RPBE gives a single Co adatom on Al(111) with Ta in a quarter of its top layer (remark: the same calculation in r2SCAN+rVV10 missed its lab check on metal adatoms; the adatom is metastable, as it's lower once it enters or rearranges the surface; functionals disagree on its spin; the added element's arrangement is assumed) an adatom adsorption energy E_ads (gas-phase atom as zero, negative if bound) of -3.182 eV. r²SCAN+rVV10 gives one Mn atom adsorbed on the Rh(111) slab with an applied equibiaxial tensile strain of 3% (remark: this method missed its lab check on metal adatoms; the slab's magnetism may be an artefact) an adatom adsorption energy E_ads (gas-phase atom as zero, negative if bound) of -3.775 eV.